Compound  Case  Theory  Remark  Valence band maximum relative to the Fermi level [eV]  E<sub>C</sub> − E<sub>F</sub> [eV]
Cd-doped GaAlAs<sub>2</sub> (P-4m2, 3.12% of Al sites substituted, 3.4×10²⁰ cm⁻³)  ordered-alloy model without spin-orbit coupling, periodic arrangement of neutral dopant atoms, undoped bulk r2SCAN cell dimensions  r2SCAN meta-GGA  not checked against measurements  0.111  1.482